formula, symmetry, case, functional, remark, result
CuMnTeO6, C2, "(001) surface, on: cation", r²SCAN+U, -, adsorption energy of H2O on a metal or metalloid ion -1.14 eV; adsorption energy of NH3 on a metal or metalloid ion -1.56 eV; adsorption energy of H2O on a metal or metalloid ion less that of NH3 0.42 eV
Cs2CaSiTe4, I-42m, -, r²SCAN+rVV10, -, magnetic moment 0.00 μB/atom
strontium calcium orthosilicate, Pnma, (001) surface, r²SCAN, -, surface energy 0.87 J/m2
Ge2SiO6, Ibam, -, HSE, -, computed band gap 5.94 eV
SnGe2Se6, I-42d, -, r²SCAN, -, density 4.57 g/cm³; energy above competing phases 19 meV/atom; cohesive energy 3.24 eV/atom
RbKU2O6, Fm-3m, -, r²SCAN, -, bulk modulus 145 GPa
Sc2SiTe, R-3m, -, GGA-PBEsol, -, density 4.60 g/cm³; energy above competing phases 89 meV/atom; states at Fermi level 0.21 per eV per atom
K2TaNbTe4, P-6m2, -, r²SCAN+rVV10, -, shear modulus 33 GPa; Young's modulus 81 GPa
Hf3Si2N6, P6_3/mmc, -, r²SCAN, -, magnetic moment 0.00 μB/atom
BeZn5P4, Pmmn, -, r²SCAN, -, volume 17.4 Å³/atom
NbPd3, Pmmn, (001) surface, r²SCAN, -, work function 4.78 eV
BaTm2Se4, Pnma, -, HSE, 4f levels left out, computed least direct gap 2.10 eV